Relaxed structures from a DFT study of Ni on Si's site at the C core of the basal 90° Shockley partial in SiC (P63mc)

They can include metastable forms and reference structures, such as a clean host or a free molecule. Learned potentials proposed many of the starting structures, and made any amorphous part.

The defect in the dipole's cell (C448NiSi447, net moment 2 μB), relaxed in r2SCAN:
896
Lattice="19.5304 -20.1947 -1.4829 17.7455 20.1947 1.5496 0 0 12.3107" pbc="T T T"
C 7.016 -2.982 -0.093
Si 5.326 -2.263 -0.089
C 19.106 -17.97 -0.032
Si 20.905 -17.346 -0.031
C 20.986 -15.451 -0.008
C 15.69 -15.425 -0.014
Si 17.464 -14.803 -0.007
Si 22.779 -14.826 -0.001
C 17.5 -12.909 0.014
C 22.816 -12.919 0.025
Si 15.737 -12.277 0.015
Si 21.043 -12.286 0.023
Si 26.389 -12.309 0.047
C 10.429 -10.417 0.023
C 15.736 -10.398 0.033
C 21.052 -10.39 0.041
Si 13.963 -9.781 0.032
Si 19.272 -9.76 0.041
C 8.647 -7.955 0.005
Si 10.419 -7.361 0.037
C 31.813 -5.315 0.028
Si 6.936 -4.859 -0.037
Si 28.179 -4.573 0.037
C 33.737 -2.811 -0.006
C 28.169 -2.6 0.002
Si 31.969 -2.149 -0.022
C 26.399 -10.391 0.053
Si 24.619 -9.745 0.05
C 13.941 -7.902 0.05
C 19.249 -7.863 0.06
C 24.615 -7.828 0.065
C 29.973 -7.821 0.052
Si 15.696 -7.26 0.059
Si 21.021 -7.23 0.066
Si 26.399 -7.175 0.067
C 10.409 -5.511 0.059
C 15.643 -5.376 0.083
C 20.967 -5.338 0.087
C 26.383 -5.254 0.081
Si 12.133 -4.819 0.079
Si 17.39 -4.728 0.089
Si 22.736 -4.692 0.095
C 12.069 -2.928 0.122
C 17.273 -2.835 0.112
C 22.618 -2.798 0.125
Si 10.298 -2.41 0.134
Si 15.477 -2.219 0.12
Si 20.79 -2.187 0.118
Si 26.224 -2.074 0.132
C 15.243 -0.333 0.146
C 20.572 -0.303 0.137
Si 18.766 0.323 0.126
Si 13.413 0.281 0.186
Si 24.046 0.369 0.195
C 25.84 -0.22 0.301
C 9.785 -0.56 0.417
C 8.292 -0.564 1.122
C 29.622 -0.194 1.303
Si 7.869 -2.414 1.448
C 2.924 -0.321 1.426
Si 4.759 0.29 1.375
Si 31.413 0.386 1.425
C 4.944 2.185 1.438
Si 6.786 2.785 1.434
Si 18.248 -17.334 1.509
C 23.658 -15.468 1.536
C 18.33 -15.442 1.529
Si 14.834 -14.778 1.529
Si 20.112 -14.813 1.534
C 14.857 -12.895 1.55
Si 7.766 -7.354 1.538
C 7.779 -5.497 1.521
C 4.433 -2.891 1.458
C 31 -2.758 1.53
Si 2.713 -2.216 1.457
Si 34.671 -2.185 1.526
Si 29.209 -2.05 1.501
C 34.882 -0.291 1.49
Si 36.687 0.332 1.503
C 31.588 2.275 1.498
Si 33.362 2.881 1.512
Si 28.166 3.02 1.525
C 6.818 4.697 1.504
C 28.179 4.868 1.541
Si 29.949 5.45 1.539
Si 10.43 10.443 1.544
C 15.8 12.31 1.531
C 21.1 12.281 1.535
Si 17.584 12.931 1.528
Si 22.871 12.884 1.536
Si 12.242 12.977 1.529
C 17.645 14.823 1.507
C 22.909 14.76 1.513
Si 19.436 15.45 1.503
Si 14.1 15.486 1.504
C 19.557 17.346 1.473
Si 17.814 17.995 1.473
C 20.152 -12.913 1.557
C 25.487 -12.936 1.581
Si 13.092 -12.274 1.551
Si 18.384 -12.284 1.557
Si 23.712 -12.291 1.57
C 13.088 -10.407 1.567
C 18.388 -10.394 1.576
C 23.724 -10.386 1.585
Si 11.313 -9.809 1.565
Si 16.614 -9.766 1.576
Si 21.942 -9.753 1.584
Si 27.291 -9.743 1.595
C 11.301 -7.947 1.575
C 16.588 -7.876 1.595
C 21.927 -7.849 1.602
C 27.296 -7.815 1.602
Si 13.052 -7.299 1.59
Si 18.351 -7.243 1.601
Si 23.706 -7.208 1.607
Si 29.08 -7.167 1.59
C 13.016 -5.423 1.614
C 18.293 -5.355 1.623
C 23.664 -5.309 1.627
C 29.093 -5.233 1.577
Si 9.54 -4.919 1.599
Si 14.749 -4.752 1.625
Si 20.052 -4.713 1.63
Si 30.925 -4.658 1.564
Si 25.444 -4.644 1.631
C 10.503 2.098 1.64
C 15.935 2.202 1.645
C 21.247 2.229 1.645
C 26.43 2.389 1.638
Si 12.299 2.775 1.642
Si 17.699 2.837 1.637
Si 22.986 2.876 1.645
C 12.237 4.677 1.602
C 17.613 4.726 1.61
C 22.92 4.76 1.61
Si 8.627 5.298 1.559
Si 14.02 5.334 1.602
Si 19.378 5.364 1.606
Si 24.663 5.43 1.596
C 8.637 7.229 1.556
C 13.992 7.242 1.578
C 19.339 7.257 1.583
C 24.643 7.299 1.577
C 29.954 7.319 1.559
Si 12.205 7.87 1.569
Si 17.558 7.879 1.578
Si 22.868 7.892 1.579
Si 28.18 7.919 1.562
C 12.207 9.783 1.551
C 17.55 9.77 1.557
C 22.856 9.764 1.563
Si 15.776 10.408 1.551
Si 21.088 10.395 1.556
Si 26.397 10.377 1.565
C 9.553 -3.081 1.658
C 14.643 -2.859 1.654
C 19.931 -2.82 1.654
C 25.35 -2.745 1.669
Si 12.856 -2.262 1.671
Si 18.122 -2.201 1.652
Si 23.485 -2.156 1.668
C 12.537 -0.381 1.74
C 17.913 -0.316 1.666
C 23.217 -0.278 1.72
Si 16.098 0.309 1.675
Si 21.416 0.338 1.68
Si 10.659 0.206 1.867
Si 26.623 0.544 1.883
Si 7.45 0.236 2.737
Si 28.833 0.548 2.807
C 5.606 -0.361 2.893
C 19.105 -17.97 3.046
Si 20.904 -17.346 3.047
Si 6.929 -4.862 3.047
C 7.001 -2.99 2.997
Si 5.325 -2.257 2.981
C 32.239 -0.262 2.978
Si 2.071 0.321 2.967
Si 34.039 0.349 3.024
C 7.677 2.119 2.973
C 2.243 2.213 2.987
C 34.208 2.239 3.049
C 29.009 2.394 3.042
Si 4.059 2.828 2.98
Si 30.768 2.942 3.045
Si 5.929 5.344 3.038
C 14.977 14.842 3.046
C 20.288 14.802 3.047
Si 22.068 15.414 3.046
Si 16.779 15.465 3.042
C 16.897 17.363 3.017
C 20.985 -15.451 3.071
C 15.69 -15.425 3.064
Si 17.465 -14.803 3.071
Si 22.777 -14.826 3.078
C 17.5 -12.909 3.092
C 22.815 -12.92 3.103
Si 15.737 -12.277 3.092
Si 21.042 -12.286 3.101
Si 26.389 -12.309 3.126
C 10.428 -10.417 3.101
C 15.736 -10.397 3.11
C 21.052 -10.39 3.119
C 26.399 -10.391 3.131
Si 13.963 -9.78 3.109
Si 19.272 -9.76 3.119
Si 24.619 -9.745 3.128
C 8.648 -7.953 3.083
C 13.94 -7.901 3.126
C 19.25 -7.863 3.137
C 24.615 -7.828 3.143
C 29.973 -7.821 3.13
Si 10.419 -7.358 3.113
Si 15.696 -7.26 3.136
Si 21.022 -7.23 3.144
Si 26.399 -7.175 3.145
C 10.411 -5.508 3.136
C 31.813 -5.315 3.106
Si 28.179 -4.573 3.114
C 33.737 -2.811 3.072
C 28.169 -2.6 3.079
Si 31.969 -2.149 3.056
Si 9.537 2.701 3.136
C 9.527 4.633 3.117
C 14.934 4.71 3.146
C 25.545 4.831 3.136
C 30.813 4.816 3.072
Si 11.319 5.301 3.131
Si 16.708 5.353 3.143
Si 22.03 5.38 3.145
Si 27.3 5.465 3.091
C 11.311 7.224 3.11
C 16.671 7.252 3.12
C 21.995 7.266 3.122
C 27.295 7.325 3.1
Si 9.531 7.871 3.095
Si 14.885 7.874 3.114
Si 20.219 7.882 3.119
Si 25.519 7.91 3.112
C 9.537 9.794 3.084
C 14.882 9.773 3.093
C 20.207 9.765 3.099
C 25.511 9.771 3.106
Si 13.105 10.419 3.087
Si 18.437 10.402 3.093
Si 23.737 10.383 3.099
C 13.127 12.331 3.07
C 18.457 12.297 3.071
C 23.739 12.256 3.08
Si 14.92 12.946 3.066
Si 20.233 12.915 3.07
C 15.642 -5.375 3.159
C 20.967 -5.338 3.165
C 26.383 -5.254 3.159
Si 12.137 -4.82 3.158
Si 17.39 -4.728 3.165
Si 22.736 -4.692 3.173
C 12.08 -2.935 3.203
C 17.272 -2.835 3.188
C 22.618 -2.798 3.202
Si 10.319 -2.404 3.226
Si 15.475 -2.219 3.195
Si 20.791 -2.187 3.195
Si 26.224 -2.074 3.21
C 15.238 -0.334 3.218
C 20.572 -0.303 3.214
Si 18.766 0.323 3.202
C 13.24 2.171 3.19
C 18.603 2.215 3.18
C 23.866 2.26 3.19
Si 15.016 2.818 3.178
Si 20.355 2.851 3.178
Si 25.569 2.969 3.175
C 20.274 4.736 3.15
Si 13.405 0.278 3.259
Si 24.045 0.369 3.273
C 25.84 -0.219 3.378
C 9.884 -0.568 3.51
C 8.303 -0.557 4.142
C 29.622 -0.194 4.381
C 4.435 -2.878 4.532
Si 7.886 -2.39 4.513
Si 2.712 -2.214 4.534
C 2.928 -0.319 4.498
Si 4.752 0.295 4.454
Si 31.413 0.386 4.503
C 4.937 2.187 4.514
Si 6.773 2.779 4.518
C 18.005 19.891 4.527
Si 18.248 -17.334 4.588
C 23.658 -15.469 4.614
C 18.33 -15.442 4.607
Si 14.834 -14.778 4.606
Si 20.112 -14.813 4.613
C 14.857 -12.895 4.627
C 20.152 -12.913 4.635
Si 13.092 -12.273 4.628
Si 18.384 -12.284 4.635
Si 23.712 -12.293 4.648
C 13.088 -10.407 4.644
Si 11.313 -9.808 4.642
Si 7.766 -7.353 4.616
C 7.779 -5.497 4.599
Si 30.925 -4.658 4.642
C 31 -2.757 4.608
Si 34.671 -2.185 4.605
Si 29.209 -2.05 4.578
C 34.881 -0.291 4.569
Si 36.685 0.333 4.583
C 31.588 2.275 4.576
Si 33.362 2.881 4.59
Si 28.166 3.02 4.603
C 6.819 4.685 4.575
C 28.179 4.868 4.618
Si 8.626 5.293 4.639
Si 29.949 5.45 4.617
C 8.636 7.225 4.633
C 29.954 7.319 4.636
Si 12.204 7.867 4.647
Si 28.18 7.919 4.64
C 12.207 9.781 4.628
C 17.55 9.77 4.635
C 22.856 9.764 4.641
Si 10.43 10.442 4.622
Si 15.776 10.408 4.629
Si 21.088 10.394 4.634
Si 26.397 10.378 4.643
C 15.8 12.31 4.609
C 21.099 12.28 4.613
Si 17.584 12.931 4.606
Si 22.87 12.881 4.615
Si 12.242 12.977 4.607
C 17.644 14.823 4.585
C 22.906 14.755 4.593
Si 14.1 15.486 4.582
Si 19.435 15.45 4.581
C 19.554 17.347 4.552
Si 17.811 17.995 4.551
C 25.488 -12.941 4.657
C 18.389 -10.394 4.653
C 23.725 -10.387 4.663
Si 16.614 -9.766 4.653
Si 21.942 -9.754 4.662
Si 27.291 -9.743 4.673
C 11.302 -7.946 4.652
C 16.588 -7.876 4.672
C 21.927 -7.85 4.68
C 27.296 -7.815 4.68
Si 13.054 -7.3 4.667
Si 18.351 -7.243 4.679
Si 23.706 -7.208 4.685
Si 29.08 -7.167 4.668
C 13.018 -5.426 4.692
C 18.293 -5.355 4.7
C 23.664 -5.309 4.705
C 29.093 -5.233 4.655
Si 9.541 -4.917 4.675
Si 14.751 -4.754 4.702
Si 20.052 -4.713 4.707
Si 25.444 -4.644 4.709
C 9.555 -3.084 4.735
C 14.649 -2.86 4.733
C 19.931 -2.821 4.73
C 25.35 -2.744 4.746
Si 18.123 -2.202 4.728
Si 23.485 -2.156 4.746
C 17.913 -0.316 4.741
Si 16.099 0.309 4.749
C 10.508 2.088 4.719
C 15.935 2.201 4.721
C 21.247 2.229 4.722
C 26.43 2.389 4.716
Si 12.301 2.772 4.719
Si 17.699 2.837 4.714
Si 22.986 2.876 4.722
C 12.236 4.674 4.679
C 17.613 4.725 4.687
C 22.92 4.76 4.688
Si 14.02 5.333 4.679
Si 19.378 5.364 4.684
Si 24.663 5.43 4.674
C 13.992 7.241 4.656
C 19.339 7.257 4.661
C 24.642 7.299 4.655
Si 17.558 7.879 4.656
Si 22.868 7.892 4.657
Si 12.866 -2.262 4.75
C 12.57 -0.379 4.829
C 23.216 -0.279 4.797
Si 21.415 0.338 4.758
Si 10.701 0.19 4.952
Si 26.623 0.544 4.96
Si 7.485 0.215 5.804
Si 28.833 0.548 5.884
C 5.619 -0.359 5.96
Si 2.076 0.321 6.046
C 7.684 2.111 6.043
C 19.107 -17.97 6.125
Si 20.906 -17.347 6.128
C 20.986 -15.452 6.149
C 15.69 -15.425 6.142
Si 17.464 -14.802 6.149
Si 6.934 -4.852 6.122
C 7.013 -2.978 6.069
C 33.737 -2.811 6.15
Si 5.334 -2.254 6.056
Si 31.969 -2.149 6.134
C 32.239 -0.262 6.056
Si 34.038 0.349 6.102
C 2.243 2.213 6.066
C 34.208 2.239 6.128
C 29.009 2.394 6.12
Si 4.057 2.828 6.062
Si 30.768 2.942 6.123
Si 5.93 5.338 6.115
C 13.127 12.331 6.148
C 18.457 12.298 6.149
Si 14.92 12.945 6.144
Si 20.234 12.917 6.147
C 14.976 14.842 6.124
C 20.289 14.805 6.125
Si 22.069 15.419 6.122
Si 16.779 15.465 6.12
C 16.896 17.363 6.096
Si 22.779 -14.828 6.158
C 17.5 -12.909 6.17
C 22.816 -12.921 6.181
Si 15.737 -12.277 6.17
Si 21.043 -12.287 6.178
Si 26.389 -12.311 6.203
C 10.429 -10.417 6.178
C 15.736 -10.398 6.188
C 21.052 -10.391 6.196
C 26.399 -10.393 6.208
Si 13.963 -9.781 6.187
Si 19.272 -9.76 6.196
Si 24.619 -9.746 6.206
C 8.648 -7.954 6.16
C 13.941 -7.903 6.203
C 19.249 -7.863 6.215
C 24.615 -7.828 6.221
C 29.973 -7.822 6.207
Si 10.42 -7.359 6.19
Si 15.696 -7.261 6.213
Si 21.021 -7.23 6.221
Si 26.399 -7.175 6.222
C 10.412 -5.509 6.212
C 15.644 -5.377 6.236
C 20.966 -5.338 6.242
C 26.383 -5.254 6.236
C 31.813 -5.315 6.183
Si 12.139 -4.822 6.235
Si 17.392 -4.728 6.243
Si 28.179 -4.573 6.192
C 28.169 -2.6 6.157
Si 9.544 2.694 6.212
C 9.528 4.629 6.195
C 14.935 4.71 6.224
C 20.274 4.736 6.228
C 25.545 4.831 6.213
C 30.813 4.816 6.15
Si 11.32 5.299 6.209
Si 16.709 5.353 6.221
Si 22.03 5.38 6.223
Si 27.3 5.465 6.168
C 11.311 7.223 6.187
C 16.671 7.252 6.198
C 21.995 7.266 6.199
C 27.295 7.325 6.177
Si 9.531 7.869 6.172
Si 14.884 7.874 6.191
Si 20.219 7.882 6.196
Si 25.519 7.91 6.19
C 9.537 9.792 6.161
C 14.882 9.773 6.171
C 20.207 9.766 6.177
C 25.511 9.771 6.183
Si 13.105 10.419 6.165
Si 18.438 10.403 6.17
Si 23.737 10.383 6.177
C 23.739 12.256 6.158
Si 22.736 -4.692 6.25
C 12.085 -2.937 6.279
C 17.277 -2.836 6.266
C 22.618 -2.799 6.28
Si 10.322 -2.409 6.301
Si 15.482 -2.22 6.273
Si 20.79 -2.187 6.273
Si 26.224 -2.074 6.288
C 15.254 -0.335 6.298
C 20.572 -0.304 6.292
Si 13.43 0.278 6.339
Si 18.765 0.322 6.28
C 13.244 2.171 6.269
C 18.603 2.214 6.257
C 23.866 2.259 6.268
Si 15.018 2.819 6.256
Si 20.355 2.85 6.256
Si 25.569 2.969 6.253
Si 24.045 0.369 6.35
C 25.84 -0.219 6.456
C 9.895 -0.574 6.587
C 8.322 -0.556 7.215
C 29.622 -0.194 7.459
Si 4.768 0.294 7.533
C 4.441 -2.875 7.609
Si 7.893 -2.384 7.593
Si 2.717 -2.214 7.612
C 2.94 -0.319 7.575
C 34.884 -0.291 7.647
Si 31.413 0.386 7.581
C 4.942 2.184 7.593
Si 6.778 2.776 7.596
C 19.556 17.349 7.63
Si 17.812 17.995 7.629
C 18.01 19.891 7.604
Si 18.248 -17.333 7.665
C 23.661 -15.473 7.693
C 18.33 -15.442 7.685
Si 14.834 -14.778 7.684
Si 20.113 -14.813 7.691
C 14.857 -12.895 7.705
C 20.152 -12.913 7.713
C 25.489 -12.942 7.734
Si 13.092 -12.274 7.706
Si 18.384 -12.284 7.712
Si 23.714 -12.294 7.725
C 13.088 -10.407 7.722
C 18.389 -10.394 7.731
C 23.725 -10.387 7.74
Si 11.313 -9.809 7.72
Si 16.614 -9.766 7.731
Si 21.942 -9.754 7.74
C 11.302 -7.948 7.729
C 16.587 -7.876 7.75
Si 7.766 -7.352 7.693
Si 13.055 -7.303 7.744
Si 29.08 -7.167 7.745
C 7.78 -5.496 7.675
C 29.092 -5.233 7.733
Si 30.925 -4.658 7.719
C 30.999 -2.757 7.686
Si 34.672 -2.185 7.683
Si 29.209 -2.05 7.656
Si 36.689 0.333 7.661
C 31.587 2.275 7.654
Si 33.362 2.881 7.668
Si 28.166 3.02 7.68
C 6.821 4.682 7.651
C 28.179 4.868 7.696
Si 8.627 5.291 7.716
Si 29.949 5.45 7.694
C 8.637 7.223 7.71
C 13.992 7.241 7.733
C 19.339 7.257 7.738
C 24.642 7.299 7.733
C 29.954 7.319 7.714
Si 12.204 7.867 7.724
Si 17.558 7.879 7.733
Si 22.868 7.892 7.735
Si 28.18 7.919 7.717
C 12.207 9.781 7.706
C 17.55 9.771 7.713
C 22.856 9.764 7.718
Si 10.43 10.442 7.699
Si 15.776 10.408 7.706
Si 21.088 10.395 7.712
Si 26.397 10.378 7.721
C 15.8 12.31 7.686
C 21.1 12.282 7.69
Si 17.585 12.932 7.684
Si 22.871 12.885 7.692
Si 12.242 12.977 7.684
C 17.645 14.824 7.663
C 22.909 14.762 7.669
Si 14.1 15.486 7.66
Si 19.436 15.451 7.659
Si 27.291 -9.743 7.751
C 21.927 -7.85 7.757
C 27.296 -7.815 7.757
Si 18.351 -7.243 7.757
Si 23.706 -7.208 7.763
C 13.022 -5.43 7.768
C 18.293 -5.355 7.779
C 23.664 -5.309 7.783
Si 9.542 -4.92 7.751
Si 14.754 -4.755 7.779
Si 20.052 -4.714 7.785
Si 25.444 -4.644 7.786
C 9.56 -3.089 7.811
C 14.656 -2.862 7.809
C 19.932 -2.821 7.809
C 25.349 -2.745 7.824
Si 12.875 -2.266 7.825
Si 18.123 -2.202 7.808
Si 23.484 -2.156 7.824
C 17.916 -0.317 7.821
Si 16.103 0.309 7.831
Si 21.415 0.338 7.835
C 10.513 2.081 7.798
C 15.936 2.201 7.8
C 21.247 2.229 7.8
C 26.43 2.389 7.794
Si 12.304 2.772 7.796
Si 17.699 2.837 7.792
Si 22.986 2.876 7.8
C 12.237 4.674 7.757
C 17.614 4.725 7.765
C 22.92 4.76 7.766
Si 14.02 5.333 7.756
Si 19.378 5.364 7.762
Si 24.663 5.429 7.751
C 12.588 -0.381 7.901
C 23.216 -0.279 7.875
Si 10.733 0.179 8.019
Si 26.623 0.544 8.038
Si 7.498 0.233 8.876
C 5.642 -0.36 9.044
Si 28.833 0.548 8.962
C 7.015 -2.978 9.148
Si 5.339 -2.254 9.137
C 32.239 -0.262 9.134
Si 2.087 0.32 9.126
C 7.689 2.116 9.124
C 2.249 2.212 9.145
Si 4.066 2.822 9.146
C 19.107 -17.97 9.201
Si 20.907 -17.347 9.204
C 20.986 -15.452 9.226
C 15.69 -15.425 9.219
Si 17.464 -14.802 9.226
Si 22.78 -14.828 9.234
C 17.5 -12.909 9.247
Si 15.737 -12.277 9.248
C 8.648 -7.955 9.237
Si 6.936 -4.854 9.2
C 33.737 -2.811 9.227
C 28.169 -2.6 9.235
Si 31.969 -2.149 9.211
Si 34.039 0.349 9.179
C 34.207 2.239 9.205
C 29.009 2.394 9.198
Si 30.768 2.943 9.2
C 30.813 4.816 9.228
Si 5.934 5.333 9.195
Si 27.3 5.465 9.246
Si 9.531 7.87 9.25
C 9.538 9.793 9.239
C 14.882 9.773 9.248
Si 13.105 10.419 9.242
Si 18.438 10.403 9.248
C 13.127 12.331 9.225
C 18.458 12.299 9.226
C 23.74 12.256 9.235
Si 14.92 12.946 9.222
Si 20.235 12.917 9.225
C 14.977 14.842 9.202
C 20.291 14.807 9.202
Si 22.072 15.422 9.199
Si 16.78 15.466 9.198
C 16.898 17.363 9.174
C 22.816 -12.921 9.258
Si 21.043 -12.287 9.256
Si 26.39 -12.31 9.28
C 10.429 -10.417 9.256
C 15.736 -10.397 9.266
C 21.052 -10.39 9.274
C 26.399 -10.392 9.286
Si 13.963 -9.781 9.265
Si 19.272 -9.76 9.274
Si 24.619 -9.745 9.284
C 13.941 -7.902 9.283
C 19.249 -7.863 9.293
C 24.615 -7.828 9.298
C 29.973 -7.821 9.285
Si 10.42 -7.361 9.267
Si 15.696 -7.26 9.292
Si 21.021 -7.23 9.299
Si 26.399 -7.175 9.3
C 10.415 -5.512 9.288
C 15.643 -5.376 9.316
C 20.966 -5.338 9.32
C 26.383 -5.254 9.314
C 31.813 -5.315 9.261
Si 12.146 -4.83 9.311
Si 17.391 -4.728 9.322
Si 22.736 -4.692 9.328
Si 28.179 -4.573 9.27
C 17.275 -2.835 9.345
C 13.244 2.171 9.348
C 18.603 2.215 9.336
C 23.866 2.259 9.345
Si 9.545 2.698 9.289
Si 15.018 2.819 9.334
Si 20.355 2.85 9.334
Si 25.569 2.969 9.33
C 9.53 4.63 9.272
C 14.935 4.71 9.301
C 20.274 4.736 9.306
C 25.545 4.831 9.291
Si 11.321 5.3 9.286
Si 16.709 5.353 9.298
Si 22.03 5.38 9.3
C 11.311 7.224 9.265
C 16.671 7.252 9.275
C 21.995 7.266 9.277
C 27.295 7.325 9.255
Si 14.885 7.874 9.269
Si 20.219 7.882 9.274
Si 25.519 7.91 9.267
C 20.207 9.766 9.254
C 25.511 9.771 9.261
Si 23.737 10.383 9.254
C 12.102 -2.95 9.353
C 22.618 -2.798 9.358
Si 10.347 -2.436 9.371
Si 15.48 -2.22 9.353
Si 20.79 -2.187 9.351
Si 26.224 -2.074 9.365
C 15.251 -0.335 9.38
C 20.572 -0.304 9.37
Si 13.425 0.28 9.419
Si 18.766 0.322 9.359
Si 24.045 0.369 9.428
C 25.84 -0.219 9.534
C 9.937 -0.608 9.631
C 8.45 -0.629 10.142
C 29.622 -0.194 10.536
Si 4.804 0.287 10.632
Si 18.248 -17.334 10.742
C 4.441 -2.885 10.684
Si 7.906 -2.382 10.669
Si 2.72 -2.216 10.69
Si 29.209 -2.05 10.734
C 2.95 -0.322 10.656
C 34.883 -0.291 10.723
Si 36.689 0.333 10.737
Si 31.413 0.386 10.658
C 4.953 2.179 10.677
C 31.587 2.275 10.732
Si 6.797 2.754 10.7
Si 33.362 2.881 10.746
C 6.824 4.682 10.73
C 17.646 14.824 10.74
C 22.911 14.76 10.745
Si 14.1 15.486 10.737
Si 19.437 15.451 10.737
C 19.558 17.348 10.707
Si 17.815 17.996 10.707
C 18.016 19.891 10.682
C 23.661 -15.471 10.769
C 18.33 -15.442 10.762
Si 14.834 -14.778 10.762
Si 20.113 -14.813 10.768
C 14.857 -12.895 10.783
C 20.152 -12.913 10.79
C 25.489 -12.939 10.811
Si 13.092 -12.274 10.784
Si 18.384 -12.284 10.79
Si 23.714 -12.293 10.802
C 13.088 -10.407 10.8
C 18.388 -10.394 10.809
C 23.725 -10.386 10.818
Si 11.313 -9.809 10.798
Si 16.614 -9.766 10.809
Si 21.942 -9.754 10.817
Si 27.291 -9.743 10.828
C 11.301 -7.947 10.808
C 16.587 -7.876 10.828
C 21.927 -7.849 10.835
C 27.296 -7.815 10.835
Si 7.766 -7.356 10.77
Si 13.053 -7.301 10.824
Si 18.351 -7.243 10.835
Si 23.706 -7.208 10.84
Si 29.08 -7.167 10.823
C 7.781 -5.501 10.751
C 29.093 -5.233 10.81
Si 9.543 -4.927 10.829
Si 30.925 -4.658 10.797
C 30.999 -2.757 10.763
Si 34.672 -2.185 10.76
Si 28.166 3.02 10.758
C 12.238 4.676 10.834
C 17.613 4.726 10.843
C 22.92 4.76 10.843
C 28.179 4.868 10.774
Si 8.629 5.294 10.795
Si 14.021 5.333 10.834
Si 19.378 5.364 10.839
Si 24.663 5.43 10.829
Si 29.949 5.45 10.772
C 8.638 7.226 10.787
C 13.992 7.241 10.81
C 19.339 7.257 10.816
C 24.643 7.299 10.81
C 29.954 7.319 10.792
Si 12.206 7.87 10.801
Si 17.558 7.879 10.811
Si 22.868 7.892 10.812
Si 28.18 7.919 10.795
C 12.207 9.783 10.783
C 17.55 9.771 10.79
C 22.856 9.764 10.796
Si 10.43 10.443 10.777
Si 15.776 10.408 10.784
Si 21.088 10.395 10.789
Si 26.397 10.377 10.798
C 15.8 12.31 10.764
C 21.1 12.282 10.768
Si 17.585 12.932 10.761
Si 22.872 12.884 10.769
Si 12.242 12.977 10.762
C 13.018 -5.428 10.851
C 18.293 -5.355 10.857
C 23.664 -5.309 10.86
Si 14.751 -4.754 10.859
Si 20.052 -4.714 10.863
Si 25.444 -4.644 10.864
C 9.565 -3.1 10.882
C 14.649 -2.86 10.891
C 19.931 -2.821 10.887
C 25.35 -2.744 10.902
Si 12.865 -2.264 10.905
Si 18.123 -2.202 10.886
Si 23.485 -2.156 10.901
C 17.915 -0.316 10.9
Si 16.101 0.309 10.91
Si 21.416 0.338 10.913
C 10.506 2.09 10.875
C 15.935 2.202 10.879
C 21.247 2.229 10.878
C 26.43 2.389 10.871
Si 12.302 2.773 10.874
Si 17.699 2.837 10.87
Si 22.986 2.876 10.878
C 12.564 -0.378 10.984
C 23.216 -0.279 10.953
Si 10.692 0.201 11.093
Si 26.623 0.544 11.116
Ni 7.564 0.197 11.9
Si 28.833 0.548 12.04
C 5.594 -0.403 12.163
C 32.239 -0.262 12.211
Si 2.082 0.319 12.199
C 2.247 2.211 12.22
C 7.718 2.189 12.233
Si 4.064 2.824 12.218
Si 34.039 0.349 12.256
C 34.207 2.239 12.282
C 29.009 2.394 12.275
Si 30.768 2.943 12.278
C 30.813 4.816 12.306
Si 5.934 5.337 12.271
Si 27.3 5.465 12.324
C 11.315 7.23 12.342
C 27.295 7.325 12.332
Si 9.532 7.871 12.327
Si 14.885 7.874 12.347
Si 25.519 7.91 12.345
C 9.538 9.794 12.316
C 14.882 9.774 12.326
C 20.207 9.766 12.332
C 25.511 9.771 12.338
Si 13.105 10.42 12.32
Si 18.438 10.403 12.326
Si 23.737 10.383 12.332
C 13.127 12.331 12.303
C 18.458 12.298 12.304
C 23.739 12.256 12.313
Si 14.92 12.946 12.299
Si 20.234 12.916 12.303
C 14.977 14.842 12.279
C 20.29 14.804 12.28
Si 22.071 15.418 12.275
Si 16.78 15.465 12.275
C 16.898 17.363 12.25
C 13.24 2.172 12.426
C 18.603 2.215 12.414
C 23.866 2.26 12.423
Si 9.536 2.718 12.369
Si 15.016 2.819 12.412
Si 20.355 2.851 12.411
Si 25.57 2.969 12.408
C 9.541 4.651 12.35
C 14.934 4.711 12.379
C 20.274 4.737 12.383
C 25.545 4.831 12.369
Si 11.324 5.31 12.364
Si 16.708 5.353 12.376
Si 22.03 5.38 12.378
C 16.671 7.252 12.353
C 21.995 7.266 12.355
Si 20.219 7.882 12.352
C 18.012 19.891 13.757
